## 2H-CuGaO2(11-20) surface, slab thickness = 7.6 Å
PBE results
E_surf: 0.9 J/m²

## ZrTi2N3(100) surface in C2/m, slab thickness = 6.5 Å
PET-OMat-S (machine-learned potential) results
E_surf: 0.9 J/m²

## ZrPtGe2(100) surface in Pmn21, slab thickness = 6.1 Å
PBE results
remark: doubtful: it includes the strain energy of another functional's geometry
E_surf: 1.1 J/m²

## NaCdSb(010) surface in Pnma, slab thickness = 7.1 Å
r2SCAN results
E_surf: 0.4 J/m²

## CoNiCu(110) surface in I4mm, slab thickness = 8.7 Å
EAM (force field) results
E_surf: 1.8 J/m²

## Ga2AlN3(11-20) surface in P3m1, slab thickness = 7.9 Å
LDA results
remark: doubtful: it includes the strain energy of another functional's geometry
E_surf: 2.3 J/m²

## FeSi-type PtAl(001) surface, slab thickness = 4.9 Å
PBE results
E_surf: 1.4 J/m²

## Mg2SSe(11-20) surface in R3m, slab thickness = 8.3 Å
r2SCAN results
remark: doubtful: it includes the strain energy of another functional's geometry
E_surf: 0.6 J/m²

## Co3Ni2Si10(001) surface in C2/m, slab thickness = 8.1 Å
MACE-MPA-0 (machine-learned potential) results
E_surf: 1.7 J/m²

## CoNiSi2 in Pmm2, (110) surface, 8.6 Å film
SevenNet-l3i5 (machine-learned potential) results
E_surf: 1.0 J/m²

## Ag3Al4(11-20) surface in R3m, slab thickness = 4.4 Å
MACE-MPA-0 (machine-learned potential) results
E_surf: 0.8 J/m²

## Ga2Al3AsSb4 in Imm2, (100) surface, 4.3 Å film
LDA results
remark: doubtful: it includes the strain energy of another functional's geometry
E_surf: 0.6 J/m²

## PtInGa(110) surface in F-43m, slab thickness = 11.1 Å
PBE results
E_surf: 0.8 J/m²

## Ga2S3 in Imm2, (100) surface, 5.4 Å film
MACE-MPA-0 (machine-learned potential) results
E_surf: 0.4 J/m²

## RuPtGeSi(001) surface in P21, slab thickness = 9.9 Å
PET-OMat-S (machine-learned potential) results
E_surf: 1.4 J/m²

## MoP2 in Cmc21, (010) surface, 22.3 Å film
PBEsol results
E_surf: 1.6 J/m²

## hexagonal WSi2(0001) surface in P6422, slab thickness = 6.6 Å
PET-OMat-S (machine-learned potential) results
E_surf: 1.7 J/m²

## TiPdSi2(010) surface in Pmn21, slab thickness = 5.7 Å
PBEsol results
E_surf: 1.0 J/m²

## Al2CTe in R3m, (11-20) surface, 7.2 Å film
PBE results
E_surf: 0.5 J/m²

## NiPd(11-20) surface in R-3m, slab thickness = 8.1 Å
PBE results
E_surf: 1.7 J/m²

## InGaSb2(11-20) surface in P3m1, slab thickness = 4.5 Å
PET-MAD-S 1.6 (machine-learned potential) results
E_surf: 0.4 J/m²

## CdAl2HfO6(11-20) surface in P-3m1, slab thickness = 6.8 Å
MACE-MPA-0 (machine-learned potential) results
E_surf: 0.7 J/m²

## α-Ti in P63/mmc, (11-20) surface, 7.3 Å film
PBE results
E_surf: 1.9 J/m²
experiment: Ti (P63/mmc): mean surface energy 1.7 J/m²

## monoclinic Li2CO3(001) surface, slab thickness = 11.5 Å
RPBE results
remark: doubtful: it includes the strain energy of another functional's geometry
E_surf: 0.1 J/m²